| compound | symmetry | system | theory | remark | result |
|---|---|---|---|---|---|
| wurtzite magnesium telluride(11-20) surface | - | 4.6-Å-thick slab | r²SCAN | - | E_vac − E_VBM 6.26 eV |
| tetragonal Ba2Cu3O6Y(101) surface | - | 11.1-Å-thick slab | r²SCAN | - | DOS within ~0.2 eV of E_F 0.359 states/eV per atom |
| Cd3Th(0001) surface | P63/mmc | 7.3-Å-thick slab | PBEsol | - | work function Φ 3.63 eV |
| N3NbTa2 | P-6 | Zr substituting for Ta (3-fold site), on 1 of 12 sublattice sites | PET-MAD-S 1.6 (machine-learned potential) | - | substitution energy E_sub -0.65 eV |
| BiSbSeTe2 | R3m | isolated sheet, thickness 1 layer | PBE+D3 | doubtful | E_vac − E_VBM 5.15 eV |
| hexagonal close-packed ruthenium | - | - | LDA | - | DOS within ~0.2 eV of E_F 0.831 states/eV per atom |
| MoPt2-type Ni2V(001) surface | - | 3.8-Å-thick slab | LDA | - | E_surf 3.65 J m-2 |
| AgHfRbTe3(010) surface | P21/m | 8.3-Å-thick slab | PBEsol | - | average distance from each atom to its closest neighbor 2.857 Å; geometric slab thickness excluding atomic radii 7.540 Å; shortest interatomic distance 2.679 Å |
| GaSiV6 | Pm-3 | Ge substituting for Si, on 1 of 4 sublattice sites | PET-OMat-S (machine-learned potential) | - | substitution energy E_sub 0.53 eV |
| O8Ti3Zr | C222 | Ta substituting for Ti (site 1 of 2), on 1 of 9 sublattice sites | LDA | doubtful | total spin magnetic moment of the cell 0.285 μ_B; max. atomic spin moment m_s 0.044 μ_B |
| KInS2 | R-3m | (11-20) surface, 3.9 Å film | r²SCAN | - | E_vac − E_VBM 5.55 eV |
| PtS2Se2Sn | Pm | isolated sheet, thickness 1 layer | LDA | doubtful | conduction band minimum below the vacuum level 4.77 eV |